1. unsupported (111) nanosheet comprising 5 cationic layers of orthorhombic Pca21-HfO2, P ∥ c, 1 H2O(ads) per face, 45 Å² cell: r²SCAN+rVV10 (remark: not checked against measurements) separation of cation layers 1 and 2 (layer 1 at the face with positive polarization charge) 2.903 Å, separation of cation layers 2 and 3 (layer 1 at the face with positive polarization charge) 2.966 Å, separation of cation layers 3 and 4 (layer 1 at the face with positive polarization charge) 2.970 Å, separation of cation layers 4 and 5 (layer 1 at the face with positive polarization charge) 2.953 Å
2. isolated slab with 5 metal-atom layers built from bulk P21/c ZrO2 in the (011) orientation, bare surfaces: r²SCAN+rVV10 (remark: not checked against measurements) distance between cation planes 1 and 2, counting from the side with the higher vacuum potential 2.067 Å, distance between cation planes 2 and 3, counting from the side with the higher vacuum potential 1.533 Å, distance between cation planes 3 and 4, counting from the side with the higher vacuum potential 2.259 Å, distance between cation planes 4 and 5, counting from the side with the higher vacuum potential 1.295 Å
3. unsupported (011) nanosheet comprising 8 cationic layers of orthorhombic Pca21-Hf0.5Zr0.5O2, polar axis along c, alternating Hf and Zr planes, 2 H2O adsorbed on each surface and 1 H⁺ transferred from the positive to the negative surface per 37 Å² cell: r²SCAN+rVV10 (remark: not checked against measurements) separation of cation layers 1 and 2 (layer 1 at the face with positive polarization charge) 1.657 Å, separation of cation layers 2 and 3 (layer 1 at the face with positive polarization charge) 1.854 Å, separation of cation layers 3 and 4 (layer 1 at the face with positive polarization charge) 1.763 Å, separation of cation layers 4 and 5 (layer 1 at the face with positive polarization charge) 1.801 Å, separation of cation layers 5 and 6 (layer 1 at the face with positive polarization charge) 1.773 Å, separation of cation layers 6 and 7 (layer 1 at the face with positive polarization charge) 1.809 Å